BaCr2AsO10 (P-1)
functional: r2SCAN
mean Bader basin volume (Ba): 24.0 Å³
mean Bader basin volume (Cr): 7.3 Å³
mean Bader basin volume (As): 7.7 Å³
mean Bader basin volume (O): 16.0 Å³